Q: What does HSE06+D3(BJ) give for Au2BrI in P-42_1m (under 1 GPa pressure)?
A: The calculated minimum direct band gap is 2.559 eV.

Q: What does HSE06 give for ZnCd2Al2Te6 (zinc cadmium aluminum telluride) in P1?
A: The calculated minimum direct band gap is 2.246 eV.

Task: estimate the RS-DDH result for Rb2LiIrBr6 (rubidium lithium iridium bromide) in P-3m1 (-1.2% biaxial strain parallel to (11-20)).
Answer: calculated minimum direct band gap 4.162 eV

Task: estimate the r²SCAN0 result for Mg5ZnO6 (magnesium zinc oxide) in P4/mmm (under 1.5 GPa pressure).
Answer: calculated minimum direct band gap 6.860 eV

Task: estimate the TASK result for InAl3As2Sb2 in R3m.
Answer: calculated minimum direct band gap 1.504 eV

Q: What does RS-DDH+SOC give for SrGa2H6 (strontium gallium hydride) in R3m?
A: The calculated minimum direct band gap is 4.039 eV.

Q: What does LDA (VWN) give for GeGaAsS in P3m1?
A: The calculated minimum direct band gap is 0.753 eV.

Task: estimate the M11 result for IrAsTe in P2_13 (same cell size and shape as IrSbTe).
Answer: calculated minimum direct band gap 5.875 eV

Task: estimate the DD-RSH-CAM result for half-Heusler SnCoNb.
Answer: calculated minimum direct band gap 1.123 eV

Task: estimate the OFR2 result for Al7PSb6 in I-4m2.
Answer: calculated minimum direct band gap 1.010 eV

Q: What does r2SCAN give for ZnCdGeO4 in Imma (same cell size and shape as CdZnSnO4)?
A: The calculated minimum direct band gap is 0.811 eV.

Q: What does HSE06 give for Mg2CdZn2S5 (magnesium cadmium zinc sulfide) in I-4m2 (under biaxial strain of +3% in the (001) plane, other dimensions fixed)?
A: The calculated minimum direct band gap is 3.145 eV.